Simulation summary

When the (110) facet of wurtzite-stannite copper cadmium germanium sulfide is calculated with r²SCAN, the surface energy is 0.33 J/m². We ran r²SCAN on the (111) facet of Ti6Al2C (No. 225) and found that its surface energy is 2.01 J/m². When the (101) facet of Rb2InGe4As7 (No. 31) is calculated with r2SCAN+rVV10, the surface energy is 0.33 J/m². We ran r²SCAN on the (311) facet of spinel Dy2CdS4 and found that its surface energy is 0.74 J/m². When the (010) facet of Cs2ZrAs2 (No. 72) is calculated with r²SCAN, the surface energy is 0.17 J/m². We ran r²SCAN on the (20-1) facet of Zr8O3N (No. 12) and found that its surface energy is 1.69 J/m². We ran r2SCAN+rVV10 on the (110) facet of CsTeF5 (caesium pentafluorotellurate(IV)) (No. 57) (remark: perhaps lowered by a distortion) and found that its surface energy is 0.18 J/m². When the (111) surface of Hf2CuAs (P21/m) is calculated with r²SCAN, the surface energy is 1.60 J/m². We ran r²SCAN on the (201) facet of Ta2WB2 (No. 127) and found that its surface energy is 3.39 J/m². We ran LDA on the (0001) facet of Li2Mg2Cu (No. 166) and found that its surface energy is 0.83 J/m². We ran r²SCAN on the (11-20) facet of KAg2In3 (No. 191) and found that its surface energy is 0.47 J/m². We ran r2SCAN+rVV10 on the (112) facet of GaSn2Bi (No. 122) and found that its surface energy is 0.56 J/m².